gaseous In(SH)2, name: bis(sulfanyl)indium / G0W0@ωB97X-D3(BJ)//ωB97X-D3(BJ) (remark: not checked against measurements) / binding energy of occupied level 1 (counted from the highest, with levels of like energy grouped): 8.2 eV / binding energy of occupied level 2 (counted from the highest, with levels of like energy grouped): 9.6 eV / binding energy of occupied level 3 (counted from the highest, with levels of like energy grouped): 10.1 eV / binding energy of occupied level 4 (counted from the highest, with levels of like energy grouped): 10.2 eV / binding energy of occupied level 5 (counted from the highest, with levels of like energy grouped): 10.9 eV / binding energy of occupied level 6 (counted from the highest, with levels of like energy grouped): 12.2 eV
a-InGaZnO (In:Ga:Zn = 2:1:1), In atom (neighbours O at 2.14, 2.15, 2.26 and 2.32 Å; H at 1.73 Å; nearest metal Zn at 3.08 Å; 1.73 Å from the defect) at an O vacancy with one H 2.9 Å away (charge -1; as H on metal; the missing O was bonded to 2 In, 1 Ga and 1 Zn; the metals nearest to the vacant site are Ga at 1.6 Å, In at 1.9 Å, Zn at 2.3 Å, In at 2.3 Å and Zn at 3.0 Å) / DFT-r2SCAN (remark: not checked against measurements; a learned potential made the glass; it may ionize in a larger cell; metals trap two of the electrons, and in HSE06 such forms are almost never as stable as charge +1; without the cell's charged background, about 0.2 eV higher per unit of positive charge; with the core hole its sign may differ) / initial-state In 1s binding-energy shift (relative to its element's mean in the defect-free film): 0.24 eV / initial-state In 1s binding-energy shift (relative to the same atom without the defect): -0.04 eV
NbBr5 adsorbed on Si-terminated NbSi2(10-12) precovered with 13.7 Si per nm², 1.53 nm² cell / rev-vdW-DF2 (remark: this method missed its lab check on clean surfaces; the surface itself rearranges; an adsorbed state may be short-lived; it may split as it lands; the layer has a lower arrangement that the search missed) / change in adsorption energy from the clean surface (positive if weaker): 0.94 eV
rhenium (Re) (P6_3/mmc, no. 194), isolated 1.34 nm thick (0001) slab, 6 atomic layers thick, [11-20] transport direction, T = 300 K / PBEsol + non-self-consistent spin-orbit coupling on rescaled r2SCAN geometries (remark: not checked against measurements) / ballistic conductance per width: 19.1 G₀/nm / ballistic conductance per cross-sectional area: 1.11 ×10¹⁵ S/m² / ratio to the bulk's ballistic conductance per area: 1.14 / ratio to the bulk's conductivity (at the same constant relaxation time): 1.16
zircon (ZrSiO4), missing Zr atom (v(Zr)), spin-polarized, total moment 1 μB at charge state -3 and 0 μB at charge state -4 / HISS (remark: one charge is never the lowest (negative U); such values missed their lab check) / relaxation energy (charge -3, from the geometry of charge -4): 1.49 eV / Huang Rhys factor (charge -3, from the geometry of charge -4): 29 / effective phonon energy (charge -3, along the -3/-4 configuration coordinate): 46 meV / relaxation energy (charge -4, from the geometry of charge -3): 1.71 eV / Huang Rhys factor (charge -4, from the geometry of charge -3): 29 / effective phonon energy (charge -4, along the -3/-4 configuration coordinate): 55 meV
Al on Ga's site near the interface of amorphous Al2O3 on amorphous InGa3Zn2O8, 1.1 Å into the amorphous InGa3Zn2O8 from interface 1, at a site bonded to 4 O / DFT-HSE06 (remark: one site in one model) / net spin moment (charge state 0): 0.00 μB / length of the Al atom's shortest bond, to O (charge state 0): 1.788 Å / intrinsic atomic orbital (IAO) charge of the Al atom (charge state 0): 1.30 e
aqueous cleavage of the Sn-O bond of Sn(OH)3-OSn(OH)2CH3 (a cluster model of a tin-oxo resist) by F⁻, 3 extra explicit H2O, [etchant] = 1 M, incoming ligand coordinates to the metal first / ωB97M-V/SMD//B3LYP-D4 (remark: this method missed its lab check; the metal has fewer neighbors than in many solids, so may react far more easily than its film; the metal may hold too few waters; ωB97M-V's barriers on metals are below measured ones; forms with a further bridge, which can be much lower, were left out) / gas-phase electronic part of the Gibbs energy barrier at 25 °C: 22.1 kJ/mol / continuum solvation part of the Gibbs energy barrier at 25 °C: 25.5 kJ/mol / zero-point part of the Gibbs energy barrier at 25 °C: -7.5 kJ/mol / thermal enthalpy part of the Gibbs energy barrier at 25 °C: -0.6 kJ/mol / entropic (-TΔS) part of the Gibbs energy barrier at 25 °C: 1.1 kJ/mol
wurtzite AlN (P63mc), Hf on Al's site next to interstitial H, charge +1, spin 1/2, about Cs symmetry, nucleus: Al with 4 N at 1.88 to 1.90 Å, 4.06 Å from the atom with the most spin / DD-PBE0 on HSE06 geometries (remark: this charge is never the stable one; the isotropic part lacks core polarization) / isotropic ²⁷Al hyperfine coupling a: 20.3 MHz / axial ²⁷Al hyperfine coupling b (A∥ = a + 2b): 2.26 MHz
platinum on the silicon site near the Si4O5N2/silicon(001) interface, at a depth of 3.4 Å in the Si from interface 1 / TASK (remark: one site in one model; one charge is only metastable) / transition level above valence band of Si (+2/+1): -0.34 eV / transition level above valence band of Si (+1/0): -0.12 eV / transition level above valence band of Si (-1/-2): 1.10 eV
a-InGaZnO (In:Ga:Zn = 1:3:2), In atom (bonded to 6 O; 3.08 Å from the defect) at interstitial H (charge -1; as a hydroxyl; nearest metals Ga at 2.4 Å, Zn at 2.5 Å, In at 2.6 Å, Zn at 2.8 Å and Zn at 2.8 Å) / HSE06 on r2SCAN geometries (remark: such values missed their lab check, which had only other elements; a learned potential made the glass; metals trap two of the electrons, and in HSE06 such forms are almost never as stable as charge +1) / quadrupole coupling C_Q of ¹¹⁵In: 214 MHz
TiC(110)/w-AlN(0001)/TiC(110) heterostructure under short-circuit boundary conditions, single-domain model, film thickness of 8 cation planes, TiC (rock salt) epitaxially strained to the film / TASK on r2SCAN+rVV10 geometries (remark: the same calculation in r2SCAN+rVV10 missed its lab check; an electrode reconstructed; an interface reacted; includes any change in the interface's bonding) / change in the electron barrier on polarization switching (pointing away from the electrode minus toward it): 0.47 eV
Lu2Ni2In (Cmmm), with the a axis shorter than b / PBEsol + Boltzmann transport (remark: the same calculation in r2SCAN missed its lab check) / phonon-limited resistivity at 373 K (along a): 12.9 μΩ cm / phonon-limited resistivity at 373 K (along b): 40.9 μΩ cm / phonon-limited resistivity at 373 K (along c): 16.2 μΩ cm / phonon-limited resistivity at 373 K (averaged over directions): 18.3 μΩ cm